crystal  symmetry  case  method  remark  result
slab model of the orthorhombic Pca21 Hf0.5Zr0.5O2 (101) surface (free-standing, 8 cation layers)  -  polar axis c, Hf and Zr in alternate planes, at +1.5% biaxial strain, with 1 × (OH⁻ added on the positive face and H⁺ added on the negative face) per 38 Å² cell  r2SCAN+rVV10  not checked against measurements  bond length averaged over cation layer 7 counting inward from the face toward which the polarization points 2.145 Å; bond length averaged over cation layer 8 counting inward from the face toward which the polarization points 2.072 Å
H-occupied O vacancy in amorphous Sn-Zn oxide with Sn:Zn = 1:2  -  mean over sites  HISS  a learned potential made the glass; not checked against measurements  ΔE‡ of the lowest-barrier hop from H on metal to hydroxyl, defect charge +1 1.22 eV; lowest Em for one H jump from metal to metal, charge +1 1.88 eV
third intermediate in the aqueous cleavage of the Ge-O bond of Ge(OH)F2-OSiH3 (a cluster model of SiGe's oxide) by F⁻  -  3 further explicit waters, etchant at 1 mol/L, associative path; at this point: adduct  ωB97M-V/SMD//B3LYP-D4  -  WBI(Ge–O_leaving) 0.48; intrinsic atomic orbital (IAO) charge on the Ge center 1.77 e; leaving O atom charge (IAO) -0.94 e
a-InGaZnO4 (low density, 5.53 g/cc)  -  O atom (bonded to 3 In and 1 Zn; 2.70 Å from the defect) at an O vacancy holding one H (charge -1; as H on metal; the missing O was bonded to 3 In and 1 Zn; nearest metals Zn at 2.1 Å, In at 2.3 Å, In at 2.5 Å, In at 2.5 Å and In at 2.8 Å)  LAK on r2SCAN geometries  such values missed their lab check; a learned potential made the glass; it may ionize in a larger cell; metals trap two of the electrons, and in HSE06 such forms are almost never as stable as charge +1  ¹⁷O quadrupole coupling constant (C_Q) -2.61 MHz
SiH2Cl2 adsorbed on Si-terminated TaSi2(10-12) precovered with 7.9 CH3O per nm²  -  1.53 nm² cell  r2SCAN+rVV10//rev-vdW-DF2  the same calculation in rev-vdW-DF2 missed its lab check on clean surfaces; the surface itself rearranges; the layer rearranges into a lower form than its reference; an adsorbed state may be short-lived; it may split as it lands; the layer has a lower arrangement that the search missed; the search may have missed a lower arrangement of the layer; may include a further rebuilding of the surface; it binds differently on the clean surface  weakening of adsorption relative to the clean surface (positive if weaker) 0.56 eV
aluminium arsenide  F-43m  Al-site Mg at the 30° As-core Shockley partial, Burgers vector 1/6⟨112⟩, line along ⟨110⟩, glide plane (111), core structure: glide set, with its core atoms paired along the line, one defect per 16.1 Å of line  dielectric-dependent r2SCAN hybrid on r2SCAN geometries  the same calculation in r2SCAN missed its lab check in Si; includes the potential of a charged line, which depends on the cell  binding energy to the dislocation in charge state -1 (positive = attractive) 0.58 eV
otherwise H-covered 3C-SiC(001)-2×1  -  reaction PH2* → PH* + H* (decomposition of an adsorbed fragment; the group's H moves to a surface Si atom that is bonded to its site) at the two atoms of one dimer (Si-PH2 and bare Si), 1.52 nm² cell  HSE06-D3(BJ)//r2SCAN+rVV10  r2SCAN+rVV10 missed its lab check on barriers; the reference surface relaxed to a lower form  barrier height 1.06 eV; activation energy for the back reaction 1.40 eV
Mn replacing Si at the (101) twin boundary of C54-type TiSi2  -  1.24 solute atoms per nm², with a the shortest axis and c the longest  PBEsol  not checked against measurements  lowest segregation energy relative to the same kind of site in bulk TiSi2 (negative if bound) -0.79 eV